Computed values

cubic boron arsenide, (110) face, 5.1 Å thick film by PBE+D3(BJ) (remark: doubtful: it includes the strain energy of another functional's geometry) => surface energy γ 1.84 J/m²